Simulation summary

(110)-oriented tetragonal AlPd4Sc5 surface (P4/mmm), t_film = 9.3 Å by r²SCAN+SOC → electronic DOS in a window of about ±0.2 eV centered on the Fermi energy 0.581 states/eV per atom
Y4SnBi2 (I-42d), neutral Y interstitial, 28-atom cell, from the pure elements by PBEsol → defect formation energy 2.9 eV
(11-20)-oriented hexagonal Sn2CuCo surface (P-6m2), t_film = 8.0 Å by HSE12s → computed band-gap energy 0.0 eV
monoclinic SnPbS2 (C2/m), neutral S vacancy defect (VS) (site 4 of 4), 48-site supercell, all Δμ = 0 relative to the elemental phases by optB88-vdW (remark: doubtful: it includes the strain energy of another functional's geometry) → defect formation energy 2.7 eV
(100)-oriented tetragonal InIr2Zr surface (I4/mmm), t_film = 4.3 Å by PET-MAD-S 1.6 (machine-learned potential) → surface formation energy 1.9 J/m^2
ZrCuGa (F-43m), (110) surface, 8.4 Å film by PBEsol → WF 3.9 eV
NiAs-type titanium(II) sulfide by r2SCAN → electronic DOS in a window of about ±0.4 eV centered on the Fermi energy 0.613 states/eV per atom
scandium(III) selenide (Sc2Se3), Y substituting for Sc (YSc) in a sheet, 1 out of 14 by r2SCAN → ionisation energy 6.7 eV
In3PSb2 (Cm), (010) surface, 6.7 Å film by optPBE-vdW → computed smallest direct gap 0.560 eV
(100)-oriented tetragonal SnAlZn2Ba surface (I4mm), t_film = 6.9 Å by rMS-RPBEl → electronic DOS in a window of about ±0.2 eV centered on the Fermi energy 0.458 states/eV per atom
CoPd3Si4 (Pm), Au substituting for Co, 1 in 4 by OFR2 (remark: doubtful: it includes the strain energy of another functional's geometry) → substitution energy E_sub 1.5 eV
cubic Cu3AsS4 (P-43m), Ge substituting for S (GeS), 1 out of 16 by PBEsol+D3(BJ) (remark: doubtful: it includes the strain energy of another functional's geometry) → substitution energy E_sub 1.5 eV